r²SCAN+U predicts that Fe(BF4)F (space group C2/c) has a calculated band gap E_g of 3.96 eV.
PBEsol+DMFT at 600 K with a fixed double counting predicts that Sc2In3Ti6S16 (space group R3m) (double counting: fixed, bands: pbesol, kelvin: 600) has a magnetic-ion PDOS normalized to the total DOS at the poorer DMFT gap edge (0 when the gap is absent or determined by a wide band) of 0.00 %.
r²SCAN+U predicts that MnGeSbO6 (space group Pmn21) has a G of 86 GPa and a Young's modulus E of 220 GPa.
r²SCAN+U gives Cu2MoO5 (space group Cmce) a crystal density of 4.66 g cm⁻³ and an E_hull (compound itself excluded from the hull) of 41 meV/atom.
r²SCAN+U gives SrMnGeO5 (space group P212121) a volume per atom of 11.4 A^3/atom.
DFT (r2SCAN) predicts that Cu2NbO3 (space group P21/m) has a crystal density of 5.79 g cm⁻³, an E_hull (compound itself excluded from the hull) of 149 meV/atom, an E_coh of 5.46 eV atom⁻¹ and a Fermi-level density of states of 0.07 per eV per atom.
r²SCAN+U gives SrMnVO5 (space group C2/c) a ΔH_f of -2.64 eV atom⁻¹.
r²SCAN+U gives BaFe2TiO6 (space group R3m) a calculated band gap E_g of 0.95 eV.